Calculations on hexagonal lanthanum oxysulfide (biaxially strained by +2.4% in the (11-20) plane, cell otherwise fixed) with PET-OMat-S (machine-learned potential) yield a lowest optical phonon frequency at Γ (imaginary shown as negative) of 89.04 1/cm.